Calculated properties

With r2SCAN ΔSCF on r2SCAN+rVV10 geometries, we obtain for a Si atom (in C2H8NOSi; bonded to H, O and N, and to O of the surface) of the adsorbed product of the step O-SiH(NMe2)2* + H2O → O-SiH(NMe2)(OH)* + HNMe2 (earlier: SiH(NMe2)3 binds at O-H and loses NMe2 as HNMe2) on α-cristobalite SiO2(101) surface with 4.9 single silanol groups per nm² (adsorbed at a surface density of 0.61 × 10¹⁴ per cm²) (remark: not checked against measurements; the product may have lower forms) a core-level Si 2p3/2 binding-energy shift (relative to Si bonded to H and 3 N in gaseous SiH(NMe2)3) of 1.41 eV, an initial-state part of the Si 2p3/2 shift (relative to Si bonded to H and 3 N in gaseous SiH(NMe2)3) of 1.57 eV and a final-state (screening) part of the Si 2p3/2 shift (relative to Si bonded to H and 3 N in gaseous SiH(NMe2)3) of -0.16 eV.